When LISe in Pmc21 is calculated with r2SCAN+rVV10, the net magnetic moment is 0.00 μB per atom.

When ScTi3Sb4 in C2/m is calculated with r2SCAN+rVV10, the volume is 22.7 Å³ per atom.